Computed values

Q: What does r2SCAN+D4 give for zircon-type YVO4 (remark: the highest of several in any direction)?
A: The LO phonon at Γ is 973 cm⁻¹.

Task: estimate the HSE06+D3 result for ilmenite CoTiO3 (remark: D3 may have made this false; the highest of several in any direction).
Answer: LO phonon at Γ 790 cm⁻¹

Q: What does DFT-r2SCAN give for rock-salt LaS (remark: the same as its TO mode, since it is a metal in this method)?
A: The LO phonon at Γ is 258 cm⁻¹.

Q: What does BLYP give for stibnite (Sb2S3) (remark: it relaxed far from the starting structure; the highest of several in any direction)?
A: The LO phonon at Γ is 329 cm⁻¹.